hydroxylated monoclinic HfO2 (-111) facet with 2.3 terminal OH and 2.3 μ-OH groups per nm², C atom (bonded to 3 H and N; one of 6 alike) of intact adsorbed HfCp(NMe2)3, coverage 0.76 per nm² by PBEsol ΔSCF on r²SCAN+rVV10 geometries (remark: not checked against measurements) -> ΔBE(C 1s) vs. C bonded to 3 H and 1 N in HfCp(NMe2)3(g) -0.29 eV
dried amorphous SiO2, with strained, exposed Si and 1.4 free OH per nm², C atom (bonded to 3 H and N; one of 10 alike) of intact adsorbed Ta(NMe2)5, coverage 0.69 per nm² by PBEsol ΔSCF on r²SCAN+rVV10 geometries (remark: not checked against measurements; one small patch, and a learned potential made the glass; the surface is metastable, as it has a lower form; at best metastable, as a reacted form is lower) -> core-level C 1s binding-energy shift relative to C bonded to 3 H and N in gaseous Ta(NMe2)5 0.99 eV
(2×1)-reconstructed Si(100) surface with each dimer atom capped by one Cl, C atom (in CH3; bonded to 3 H, and to Si of the surface) of reacted ZnMe2 (split into CH3ClZn (with Cl from the slab, with no bond to the surface) and CH3 (on Si)), coverage 0.85 per nm² by r²SCAN ΔSCF on r²SCAN+rVV10 geometries (remark: not checked against measurements; other products may be lower) -> core-level C 1s binding-energy shift (relative to C bonded to 3 H and Zn in gaseous ZnMe2) -0.32 eV, initial-state part of the C 1s shift (relative to C bonded to 3 H and Zn in gaseous ZnMe2) 1.61 eV, final-state (screening) part of the C 1s shift (relative to C bonded to 3 H and Zn in gaseous ZnMe2) -1.93 eV
SiO2/4H-SiC(1-100) stack, C atom (bonded to 3 Si at 1.79 to 1.81 Å; 2.8 Å from the defect's centre; 0.8 Å into the 4H-SiC from the interface) at C on Si's site (charge -1; spin moment 1 μB; 2.3 Å into the 4H-SiC from the interface) in a stack by HSE06 ΔSCF (remark: atoms' shifts narrowly missed their lab check; one small model of the interface; the mean of any spin-split line) -> C 1s XPS chemical shift from the mean binding energy in the defect-free 4H-SiC interior -2.25 eV
OH-terminated amorphous Al2O3 (7.2 OH nm⁻²), C atom (bonded to 2 H and 2 C; C-C 1.52 to 1.53 Å) of intact adsorbed BuPO3H2, coverage 0.45 per nm² by HSE06 ΔSCF on r²SCAN+rVV10 geometries (remark: not checked against measurements; one small patch, and a learned potential made the glass; the surface is metastable, as it has a lower form) -> core-level C 1s binding-energy shift (relative to C bonded to 2 H and 2 C in gaseous BuPO3H2, 1.52 and 1.52 Å from its heavy neighbours) -0.68 eV